DFT results

When the reaction O-[C3H9Si]* + Cu(hfac)2 → O-Cu(hfac)* + [C3H9Si]hfac (Cu(hfac)2 = bis(hexafluoroacetylacetonato)copper) at a full inhibitor layer of (dimethylamino)trimethylsilane (bound by SiMe3(NMe2) + H* → SiC3H9* + C2H7N; 2.8 per nm²) on amorphous SiO₂ with 4.1 OH per 100 Å² of surface (1.45 nm² cell, gas at 10 Pa) is calculated with transition-state theory on rev-vdW-DF2//r²SCAN+rVV10 (remark: not checked against measurements; crowded by its periodic images; one patch of a glass that a learned potential made; the slab has a lower form; with estimated vibrations), the log10 of the first-order rate constant for reaction of the adsorbed species, in s⁻¹, at 250 °C is -13.3.
When the reaction HfCp(NMe2)3 → Hf(C5H5)(NMe2)2* + NMe2* (HfCp(NMe2)3 = (cyclopentadienyl)tris(dimethylamido)hafnium) at a full inhibitor layer of octylphosphonic acid (bound by OctPO3H2 → PC8H18O3* + ½ H2; 5.4 per nm²) on bare W(110) (1.48 nm² cell, gas at 10 Pa) is calculated with transition-state theory on rev-vdW-DF2//r²SCAN+rVV10 (remark: not checked against measurements; a structure isn't fully relaxed; a surface atom is drawn up, over an unknown barrier; from a constrained structure, not a true saddle; its electronic state is in doubt; with estimated vibrations), the log10 of the first-order rate constant for reaction of the adsorbed species, in s⁻¹, at 250 °C is -127.1.
When the reaction O-[C6H11]* + Hf(NMe2)4 → O-Hf(NMe2)3* + [C6H11]NMe2 (Hf(NMe2)4 = tetrakis(dimethylamido)hafnium) at a full inhibitor layer of 3-hexyne (bound by hexyne + H* → C6H11*; 3.1 per nm²), less one molecule per cell, on TiN(111) covered by a complete O layer continuing the N sublattice, with H on one third of the O atoms (1.62 nm² cell, gas at 10 Pa) is calculated with transition-state theory on optB88-vdW//r²SCAN+rVV10 (remark: not checked against measurements; a surface atom is drawn up, over an unknown barrier; from a constrained structure, not a true saddle; other bonds change too; with estimated vibrations), the log10 of the first-order rate constant for reaction of the adsorbed species, in s⁻¹, at 250 °C is -22.2.
We ran transition-state theory on rev-vdW-DF2//r²SCAN+rVV10 on the reaction HfCp(NMe2)3 → Hf(NMe2)3* + C5H5* (with further changes of bonds; HfCp(NMe2)3 = (cyclopentadienyl)tris(dimethylamido)hafnium) on bare NiSi(010), in the setting Pnma, whose b is the shortest axis (1.13 nm² cell, gas at 10 Pa) (remark: this method missed its lab check on sticking probabilities; a lower path may exist; crowded by its periodic images; other bonds change too; the slab has a lower form; with estimated vibrations) and found that its log10 of the first-order rate constant for reaction of the adsorbed species, in s⁻¹, at 250 °C is -2.4.
We ran transition-state theory on rev-vdW-DF2//r²SCAN+rVV10 on the reaction O-H* + HfCl4 → O-HfCl3* + HCl at a full inhibitor layer of (dimethylamino)trimethylsilane (bound by SiMe3(NMe2) + H* → SiC3H9* + C2H7N; 2.5 per nm²) on model ruthenium native oxide, disordered RuO₂ on Ru(0001), OH density 3.8 per nm² (1.57 nm² cell, gas at 10 Pa) (remark: not checked against measurements; from a constrained structure, not a true saddle; its electronic state is in doubt; one patch of a glass that a learned potential made; other bonds change too; the inhibitors move aside, over an unknown barrier; the top may be a constrained point on the way into the layer; with estimated vibrations) and found that its log10 of the first-order rate constant for reaction of the adsorbed species, in s⁻¹, at 250 °C is 0.8.
When the reaction [C8H17S]* + Ru(tmm)(CO)3 → [C8H17S]Ru(tmm)(CO)2* + CO (Ru(tmm)(CO)3 = tricarbonyl(trimethylenemethane)ruthenium) at a full inhibitor layer of 1-octanethiol (bound by OctSH → C8H17S* + ½ H2; 5.7 per nm²), less one molecule per cell, on clean Ru(0001) surface (1.57 nm² cell, gas at 10 Pa) is calculated with transition-state theory on optB88-vdW//r²SCAN+rVV10 (remark: not checked against measurements; from a constrained structure, not a true saddle; the reference layer relaxed to a lower form; the top may be a constrained point on the way into the layer; with estimated vibrations), the log10 of the first-order rate constant for reaction of the adsorbed species, in s⁻¹, at 250 °C is -1.0.
When the reaction O-H* + WOCl4 → O-WOCl3* + HCl at a full inhibitor layer of aniline (bound by aniline + OH* → C6H6N* + H2O; 4.5 per nm²), less one molecule per cell, on amorphous Al₂O₃ with 7.2 OH per 100 Å² of surface (1.11 nm² cell, gas at 10 Pa) is calculated with transition-state theory on HSE06-D3(BJ)//r²SCAN+rVV10 (remark: not checked against measurements; from a constrained structure, not a true saddle; its electronic state is in doubt; one patch of a glass that a learned potential made; the slab has a lower form; the true top may be higher; with estimated vibrations), the log10 of the first-order rate constant for reaction of the adsorbed species, in s⁻¹, at 400 °C is -1.9.
We ran transition-state theory on rev-vdW-DF2//r²SCAN+rVV10 on the reaction Ru(acac)3 → RuC15H21O6* (in which its C bonds to the surface's O; Ru(acac)3 = tris(acetylacetonato)ruthenium) on hydroxylated m-ZrO₂(1̄11), bridging OH coverage 4.5 nm⁻² (1.33 nm² cell, gas at 10 Pa) (remark: this method missed its lab check on sticking probabilities; a lower, reacted state exists; crowded by its periodic images) and found that its log10 of the first-order rate constant for reaction of the adsorbed species, in s⁻¹, at 250 °C is 5.4.